compound  case  theory  remark  segregation energy from a substitutional site in bulk RhAl (negative if bound) (most stable site) [eV]
Si substituting for Rh at the Σ3 (112)[1-10] symmetric tilt grain boundary in CsCl-type RhAl  one solute atom per 0.87 nm²  GGA-PBEsol  not checked against measurements  -1.24